Computed values

the gas-phase dissociation Ag(allyl) → Ag + allyl by B2GP-PLYP-D3(BJ)//ωB97X-D3(BJ) (remark: not checked against measurements) => BDE(0 K) 1.30 eV
gas-phase dissociation GaBr3(thf) → GaBr3 + THF, thf: tetrahydrofuran by B2GP-PLYP-D3(BJ)//ωB97X-D3(BJ) (remark: not checked against measurements) => BDE(0 K) 1.23 eV
F atom loss from gaseous TaF5(CO) to form TaF4(CO) by ωB97M-V//ωB97X-D3(BJ) (remark: not checked against measurements) => BDE(0 K) 5.98 eV
the gas-phase dissociation Al(OiPr)2 → Al(OiPr) + OiPr by B2GP-PLYP-D3(BJ)//ωB97X-D3(BJ) (remark: not checked against measurements) => BDE(0 K) 2.86 eV